r2SCAN meta-GGA predicts that Ag2GaS3 [Imm2] has a ⟨V_Bader⟩(Ag) of 21.1 Å^3, a ⟨V_Bader⟩(Ga) of 12.6 Å^3 and a ⟨V_Bader⟩(S) of 25.5 Å^3.
r2SCAN meta-GGA predicts that La3Mg7Pd4 [C2/m] has a ⟨V_Bader⟩(La) of 25.2 Å^3, a ⟨V_Bader⟩(Mg) of 10.7 Å^3 and a ⟨V_Bader⟩(Pd) of 41.9 Å^3.
r2SCAN meta-GGA predicts that As2Pd7Sn [I4/mmm] has a ⟨V_Bader⟩(Pd) of 17.0 Å^3, a ⟨V_Bader⟩(Sn) of 16.1 Å^3 and a ⟨V_Bader⟩(As) of 14.8 Å^3.
r2SCAN meta-GGA predicts that Gd3AlO6 [Cmc21] has a ⟨V_Bader⟩(Gd) of 14.5 Å^3, a ⟨V_Bader⟩(Al) of 3.7 Å^3 and a ⟨V_Bader⟩(O) of 14.9 Å^3.
r2SCAN meta-GGA predicts that molybdenum(VI) oxide (MoO3) [P6_3/m] has a ⟨V_Bader⟩(Mo) of 9.5 Å^3 and a ⟨V_Bader⟩(O) of 15.4 Å^3.
r2SCAN meta-GGA predicts that Ni5Sc6 [Immm] has a ⟨V_Bader⟩(Sc) of 11.9 Å^3 and a ⟨V_Bader⟩(Ni) of 22.6 Å^3.
r2SCAN meta-GGA gives AsZn23Zr6 [Fm-3m] a ⟨V_Bader⟩(Zr) of 15.3 Å^3, a ⟨V_Bader⟩(Zn) of 15.2 Å^3 and a ⟨V_Bader⟩(As) of 23.1 Å^3.
r2SCAN meta-GGA predicts that PdRh6Ti5 [Immm] has a ⟨V_Bader⟩(Ti) of 9.3 Å^3, a ⟨V_Bader⟩(Rh) of 18.7 Å^3 and a ⟨V_Bader⟩(Pd) of 16.8 Å^3.
r2SCAN meta-GGA gives Sr2RhCu3Sb4 [P-4m2] a ⟨V_Bader⟩(Sr) of 19.3 Å^3, a ⟨V_Bader⟩(Rh) of 22.4 Å^3, a ⟨V_Bader⟩(Cu) of 16.6 Å^3 and a ⟨V_Bader⟩(Sb) of 28.3 Å^3.
r2SCAN meta-GGA gives AlAu2Ba [Pnma] a ⟨V_Bader⟩(Ba) of 26.5 Å^3, a ⟨V_Bader⟩(Au) of 32.2 Å^3 and a ⟨V_Bader⟩(Al) of 9.0 Å^3.
r2SCAN meta-GGA predicts that CaPd5P2 [Immm] has a ⟨V_Bader⟩(Ca) of 13.5 Å^3, a ⟨V_Bader⟩(Pd) of 17.5 Å^3 and a ⟨V_Bader⟩(P) of 15.2 Å^3.
r2SCAN meta-GGA gives O12P3Sn4 [R3c] a ⟨V_Bader⟩(Sn) of 25.9 Å^3, a ⟨V_Bader⟩(P) of 2.8 Å^3 and a ⟨V_Bader⟩(O) of 17.2 Å^3.